* Rh5Si2Ge (Pbam, no. 55): PBEsol V/N 13.4 A^3/atom